First-principles data

DFT-PBEsol predicts that HfScCu in P4/mmm has a formation energy per atom of -0.09 eV per atom.

BEEF-vdW gives AuLi in Pmma (remark: doubtful: it relaxed to a cell whose proportions differ from the given one's by over 8%) a formation energy per atom of -0.55 eV per atom.

DFT-HSE06 gives RbCs2Bi in Fm-3m a formation energy per atom of -0.33 eV per atom.

AM05 predicts that CoPtSi2 in Pmc21 has a formation energy per atom of -0.75 eV per atom.

SOGGA11 predicts that GaClBr2 in P1 (remark: doubtful: it includes the strain energy of another functional's geometry) has a formation energy per atom of -0.65 eV per atom.

PET-OMAD-S (machine-learned potential) predicts that CsKH4N2 in Pm has a formation energy per atom of -0.40 eV per atom.

DFT-r2SCAN gives Na3LiBe2S4 in Cm a formation energy per atom of -1.30 eV per atom.

DFT-PBEsol predicts that Ba4H4IBr3 in I4mm has a formation energy per atom of -1.51 eV per atom.